Calculated properties

Task: estimate the HSE06 result for Ag substituting for Ca in CaAl2O4 [P21/m] (1 in 4) (remark: doubtful: the result may have an error that comes from the set-up or the analysis).
Answer: mean dopant-site bond length (CN = 7) 2.466 Å

Q: What does r2SCAN give for Pt replacing Ti in titanium ruthenium oxide TiRuO₃ [P2₁/m, No. 11] (1/8 substitution) (remark: doubtful: a label or description may not fit the structure that was computed)?
A: The mean dopant-site bond length (CN = 7) is 2.370 Å.